First-principles data

Q: What does HSE06+SOC give for electrons in BaY2ZnO5 [Pnma]?
A: The 900 K Seebeck coefficient when doped to 1e+18 carriers per cubic centimeter is -680 μV/K, the 900 K Seebeck coefficient when doped to 1e+19 carriers per cubic centimeter is -482 μV/K, the 900 K Seebeck coefficient when doped to 1e+20 carriers per cubic centimeter is -286 μV/K and the 900 K Seebeck coefficient when doped to 1e+21 carriers per cubic centimeter is -102 μV/K.

Task: estimate the HSE06+SOC result for p-type conduction in beta-strontium imide.
Answer: 900 K Seebeck coefficient when doped to 1e+18 carriers per cubic centimeter 742 μV/K, 900 K Seebeck coefficient when doped to 1e+19 carriers per cubic centimeter 545 μV/K, 900 K Seebeck coefficient when doped to 1e+20 carriers per cubic centimeter 351 μV/K and 900 K Seebeck coefficient when doped to 1e+21 carriers per cubic centimeter 180 μV/K